Calculated properties

compound & space group & system & method & remark & net spin magnetic moment per cell [Bohr magnetons] & largest on-site spin moment [Bohr magnetons] \\
\hline
GeSi$_2$N$_4$ & P2$_1$/m & neutral nitrogen monovacancy (site 2 of 4), supercell of 28 atoms & vdW-DF-cx & doubtful & 0.500 & 0.125 \\
galaxite (manganese aluminum oxide) & - & neutral oxygen monovacancy, supercell of 56 atoms & PBE & - & 0.000 & 3.901 \\